Computed values

Task: estimate the r2SCAN+rVV10 result for the reaction AsH3 → AsH2* + H* (opening one of the surface's Si-Si bonds) on H/Si(110) (1 H on each first-layer Si) (surface cell area 1.25 nm²).
Answer: length of the new As-Si bond in the product 2.38 Å and length of the new H-Si bond in the product 1.50 Å

Task: estimate the r2SCAN+rVV10 result for the reaction AsH3(g) → AsH2* + H* (dissociative adsorption) at the two atoms of one dimer (bare Si and bare Si) on clean Si(001)-(2×1) with a single subsurface Sb dopant atom just under the site (2.36 nm² supercell).
Answer: length of the new As-Si bond in the product 2.38 Å and length of the new H-Si bond in the product 1.49 Å